DFT results

## oxygen vacancy near the a-HfO2/a-SiO2 interface (model 2), 0.3 Å deep in a-HfO2, measured from interface 1
r2SCAN results
remark: one site in one model; a metastable level in HSE06; a lower structure may be missing; the same calculation in HSE06 missed its lab check
Fermi level above the amorphous HfO2 VBM at which charge states +2 and +1 have equal formation energy: 3.45 eV